Calculated properties

Within DD-PBE0, the O-site N dopant in amorphous InGaZnO (In/Ga/Zn = 2/1/2) (O site originally coordinated by Ga (1.90 Å) and two In (2.04 and 2.11 Å)) (remark: a learned potential made the glass; not checked against measurements, and a related check on crystals missed; one site in one model) is found to have a charge-state transition level (+1/-1) under the CBM of 1.31 eV and a charge-state transition level (+1/-1) referenced to the VBM of 1.76 eV.

Within rev-vdW-DF2, CHC adsorbed on Ru/Si-terminated CsCl-type RuSi(110) (in-plane cell area 0.97 nm²) (remark: lies above a mixture of thinner and denser layers in rev-vdW-DF2) is found to have a work function at an adsorbate density of 8.2 nm⁻² of 4.01 eV and a mean net charge per adsorbate from Bader analysis, coverage 8.2 per nm² of -0.94 e.

The reaction Si-O + HF → Si-F + H-O of one molecule with one Si-O bond in amorphous Zn2SiO4 (at one 1.6 Å bond picked for a low transition state, with the attacked Si bonded to 4 O, and the leaving O to 1 Si and 1 Zn at an angle of 109° to the bond) was studied in r²SCAN+rVV10 (remark: barely checked against measurements; a learned potential made the glass; other bonds change too; probably about 0.2 eV too low, to judge by coupled cluster on molecules; the search is unsure in glasses with a metal; a higher saddle may lie on the way), where its transition-state energy relative to the gas-phase molecule and pristine glass equals -0.63 eV.

Si at the Σ3 (112)[1-10] symmetric tilt grain boundary in fcc Ir (substituting for Ir, 2.76 solute atoms per nm²) was studied in r²SCAN, where its shortest silicon-iridium distance equals 2.54 angstrom, its net Bader charge of the Si solute atom equals 1.08 e and its Δδ_n (normal expansion, relative to clean GB) equals -0.06 angstrom.

SiH4 adsorbed on fluorinated α-Al2O3(0001), with 5.1 terminal F and 5.1 bridging F per nm² (coverage 0.73 per nm², intact) was studied in r²SCAN+rVV10, where its deformation energy of the surface equals 0.03 eV, its adsorbate contribution to the deformation energy equals 0.01 eV, its interaction energy of the strained adsorbate and surface in the distortion/interaction analysis equals -0.37 eV, its nonlocal correlation contribution to the adsorption energy (dispersion) equals -0.16 eV, its ΔZPE of adsorption equals 0.06 eV and its ω_max of the adsorbate (harmonic) equals 2266 cm-1.

Mo_2 cluster on 1L-MoSe2 (lowest-energy flat-lying configuration) was studied in r²SCAN+rVV10, where its min. d(Mo–Mo), intracluster equals 2.02 angstrom, its nearest-neighbour distance to surface Se equals 2.72 angstrom, its net Bader charge of the cluster equals 0.51 e, its μ_spin(cluster), Hirshfeld equals 0.2 μB and its E_adh (vs. isolated cluster at its as-adsorbed geometry, positive if bound) equals 1.34 eV.

Within r²SCAN + Boltzmann transport with a constant mean free path, V2H (space group I41/amd) (r2SCAN structure) (remark: this method missed its lab check) is found to have an apparent carrier density 1/(e·abs(⟨R_H⟩)) at 295 K of 4.15 ×10²² cm⁻³ and a μ_H(295 K) per nm of mean free path of 1.96 cm²/(V s).

Hf0.5Zr0.5O2:Y (Pca2₁, 12.5% cation-site substitution, 3.12% of O sites vacant for charge balance) (Hf14Zr14Y4O62 SQS (one configuration), (001) film, in-plane strain -2% biaxial, single domain, long axis labelled 1, polarization axis labelled 3 with its sense taken from the fluorite parent) was studied in r²SCAN (remark: not checked against measurements), where its elastic modulus C11 equals 383 GPa, its elastic modulus C22 equals 396 GPa, its elastic modulus C33 equals 417 GPa, its elastic modulus C23 equals 152 GPa, its elastic modulus C13 equals 132 GPa and its elastic modulus C12 equals 186 GPa.

Within rev-vdW-DF2//r²SCAN+rVV10, the reaction Mo(CO)6 → Mo(CO)5* + CO* at a full inhibitor layer of hexafluoroacetylacetone (enol) (bound by Hhfac → C5HO2F6* + ½ H2; 2.6 per nm²), less one molecule per cell, on clean Mo(110) (A = 1.54 nm² per cell) (remark: not checked against measurements; the top may be a constrained point on the way into the layer) is found to have an apparent activation energy relative to the separated reactants of -0.23 eV and a shift of the transition-state energy by the inhibitor, inhibited less uninhibited surface, each at its best site of 4.39 eV.

the gas-phase dissociation RuCpMe(CO)⁺ → RuCpMe⁺ + CO was studied in ωB97M-V//ωB97X-D3(BJ) (remark: not checked against measurements), where its ΔE_diss(0 K) equals 1.47 eV.

Within HSE06-D3(BJ)//r²SCAN+rVV10, the reaction Al* + F* + Hhfac(g) → Al(hfac)* + HF(g) at a top Al atom (originally bonded to 5 F) on α-AlF3(01-12) at its fivefold site (1.92 nm² cell) (remark: not checked against measurements) is found to have a ΔE of ligand uptake of -0.93 eV.

Migration of the sodium interstitial in c-BN (path: the lowest for long-range travel, charge +1) was studied in r²SCAN (remark: not checked against measurements), where its migration barrier at a hydrostatic volumetric strain of -1.5% equals 1.936 eV, its migration barrier at a hydrostatic volumetric strain of +1.5% equals 1.679 eV, its minimum hopping barrier among orientations at ε_biaxial = -2% in the (001) plane equals 1.963 eV, its minimum hopping barrier among orientations at ε_biaxial = +2% in the (001) plane equals 1.470 eV, its migration energy at -1% strain under uniaxial stress along [110], most favorable orientation equals 1.712 eV and its migration energy at +1% strain under uniaxial stress along [110], most favorable orientation equals 1.541 eV.